DFT results

Ge1 Hf6 V2 (No. 12) was studied in r²SCAN, where its magnetization M equals 0.00 μB per atom.
B31 C4 Tm2 (No. 164) was studied in r²SCAN (remark: 4f moments left out), where its magnetization M equals 0.00 μB per atom.
Ta3Ni2Ga (Fd-3m) was studied in r²SCAN, where its magnetization M equals 0.00 μB per atom.
CuFeO(AsO4) (Pnma) was studied in r2SCAN+U, where its magnetization M equals 0.50 μB per atom.
Ge5 Nb1 (No. 1) was studied in r²SCAN, where its magnetization M equals 0.00 μB per atom.
Within r²SCAN, Al2 Fe2 Si3 (No. 42) (remark: the magnetic order is undecided) is found to have a magnetization M of 0.00 μB per atom.
B2 Co3 (No. 127) was studied in r²SCAN, where its magnetization M equals 0.81 μB per atom.
Within r2SCAN+rVV10, Be4 Mg3 P4 S1 (No. 166) is found to have a magnetization M of 0.00 μB per atom.
Within r²SCAN, CsBeVS3 (C2/m) (remark: the magnetic order is undecided) is found to have a magnetization M of 0.33 μB per atom.
Within r2SCAN+rVV10, C1 F7 Y1 (No. 140) is found to have a magnetization M of 0.00 μB per atom.
Within r²SCAN, B₂O₃ (boron oxide) (No. 43) is found to have a magnetization M of 0.00 μB per atom.
As2 Nb3 Rh2 (No. 139) was studied in r2SCAN+rVV10, where its magnetization M equals 0.00 μB per atom.
Ba2AlNbO6 (Fm-3m) was studied in r²SCAN, where its magnetization M equals 0.00 μB per atom.
Be1 Li1 Na1 S2 (No. 156) was studied in r2SCAN+rVV10, where its magnetization M equals 0.00 μB per atom.
Within r²SCAN, Be1 Mg1 N4 Si1 Zr1 (No. 7) is found to have a magnetization M of 0.00 μB per atom.
Within r2SCAN+U, Ag1 Ni1 O5 Y2 (No. 57) (remark: the magnetic order is undecided) is found to have a magnetization M of 0.00 μB per atom.
Within r²SCAN, Zn3RuSe8 (R-3) is found to have a magnetization M of 0.00 μB per atom.
Within GGA-PBEsol, Al5 Co2 Cu6 Se12 (No. 115) (remark: the magnetic order is undecided) is found to have a magnetization M of 0.06 μB per atom.
Within r²SCAN, Fe5 Mn4 (No. 139) is found to have a magnetization M of 1.43 μB per atom.
Au3 F1 Se1 (No. 160) was studied in r2SCAN+rVV10, where its magnetization M equals 0.00 μB per atom.
Ge2 O6 Si1 (No. 136) was studied in r²SCAN, where its magnetization M equals 0.00 μB per atom.
Bi2 O6 Pt1 (No. 19) was studied in r2SCAN+rVV10, where its magnetization M equals 0.00 μB per atom.
Within r²SCAN, Hg5 Ni1 Pd6 (No. 123) is found to have a magnetization M of 0.00 μB per atom.
Within r²SCAN, C1 Ru7 (No. 194) is found to have a magnetization M of 0.00 μB per atom.